First-principles data

1. TlMgAcH in P4/nmm, #129: r2SCAN ε″ (interband, 0.5 eV) 30, ε″ (interband, 0.75 eV) 23, ε″ (interband, 1 eV) 18, ε″ (interband, 1.25 eV) 8.5, ε″ (interband, 1.5 eV) 15, ε″ (interband, 2 eV) 19
2. Hf2ZrRh3 in P4/mmm: r2SCAN ε″ (interband, 3 eV) 9.5, ε″ (interband, 5 eV) 13
3. Os2Zr4C in Fd-3m, #227: r2SCAN D(E_F) with spin-orbit interaction 0.54 per eV per atom, atomisation energy per atom including spin-orbit effects 7.09 eV per atom
4. TaZrHf2N4 in P2/m, #10: r2SCAN D(E_F) with spin-orbit interaction 0.34 per eV per atom, atomisation energy per atom including spin-orbit effects 7.21 eV per atom
5. C13H13AgN4O3S in P-1, #2: r2SCAN+rVV10 incompressibility 18 GPa
6. Ga10PtSr3O20 in C2/m, #12: r2SCAN hole mass parallel to the c-axis 1.1 mₑ
7. AuAgYSi2 in I-4m2, #119: r2SCAN incompressibility 118 GPa
8. GaCs3P2 in P2_1/c, #14: r2SCAN+rVV10 E_form -0.60 eV per atom
9. VNb14Ta in P4/mmm, #123: r2SCAN Ta 5d partial density of states at the Fermi level per eV per Ta atom 1.09, Nb 4d partial density of states at the Fermi level per eV per Nb atom 1.02, V 3d partial density of states at the Fermi level per eV per V atom 0.76
10. CuPd2Ni in Fm-3m, #225: r2SCAN d_NN(Ni–Pd) 2.57 Å, d_NN(Pd–Cu) 2.57 Å
11. RhTiSrP2 in I-4m2, #119: r2SCAN ⟨ε_2^inter⟩ (800–2500 nm) 17
12. BaMg2AgSi in I4mm: r2SCAN σ_abs/V for a small spherical nanoparticle in water at λ = 400–700 nm 17 μm²/μm³, σ_abs/V for a small spherical nanoparticle in water at λ = 700–1350 nm 6.1 μm²/μm³
13. SrRbSbS4 in P2_1/m, #11: HSE06 calculated bandgap 3.08 eV
14. Li3Fr2At5 in C2/m, #12: r2SCAN+rVV10 average Bader charge of Fr 0.80 e, average Bader charge of Li 0.90 e, average Bader charge of At -0.86 e
15. Ti5Ir3 in P4/mmm: r2SCAN ε″ (interband, 3 eV) 20, ε″ (interband, 5 eV) 13
16. CsAmSe2 in R-3m: r2SCAN+rVV10 plasma frequency ω_p 1.43 eV, root mean square (RMS) electron velocity on the Fermi surface 1.93 ×10⁵ m/s, ρλ 54.6 ×10⁻¹⁶ Ω m², smallest principal plasma frequency 0.39 eV, maximum plasma frequency 1.73 eV, resistivity scaling figure of merit ρλ for the best axis 38.6 ×10⁻¹⁶ Ω m²
17. ZnCoFe2C in C2/m, #12: r2SCAN avg. Bader vol. (Fe) 10.9 Å^3, avg. Bader vol. (Co) 11.2 Å^3, avg. Bader vol. (Zn) 13.4 Å^3, avg. Bader vol. (C) 8.8 Å^3
18. AuBa2 in Fm-3m, #225: r2SCAN average Bader charge of Ba 1.00 e, average Bader charge of Au -1.99 e
19. Rb2ZnF5 in P4/mmm: r2SCAN E_form -2.55 eV per atom
20. Au3AgSi in Amm2, #38: r2SCAN avg. Bader vol. (Ag) 17.9 Å^3, avg. Bader vol. (Au) 21.3 Å^3, avg. Bader vol. (Si) 11.2 Å^3
21. TcCu2KBr8 in P-1, #2: r2SCAN+rVV10 electron effective mass m_e* (2° off the b-axis) 3.6 mₑ, conduction-band effective mass at 19° from the normal to the (001) plane 10 mₑ, conduction-band effective mass 12° off the bc-plane normal 29 mₑ
22. Zn4NiLu in P-6m2, #187: r2SCAN 5d orbital population per Lu atom (occupied states) 2.8, DOS-weighted average of E − E_F over occupied Lu 5d states -2.46 eV, 4f orbital population per Lu atom (occupied states) 14, DOS-weighted average of E − E_F over occupied Lu 4f states -5.09 eV, 3d orbital population per Ni atom (occupied states) 9.0, DOS-weighted average of E − E_F over occupied Ni 3d states -1.73 eV
23. C13H8Br3CuN2O in Pc, #7: r2SCAN+rVV10 shear modulus 6.2 GPa, E-modulus 16.4 GPa, Poisson's coefficient ν 0.33, density 2.53 g/cm^3, bulk modulus −V(∂P/∂V) 15.1 GPa, universal anisotropy index (5G_V/G_R + K_V/K_R − 6) 1.8
24. Cs3Y2NpS6 in C2/m: HSE06 calculated bandgap 1.84 eV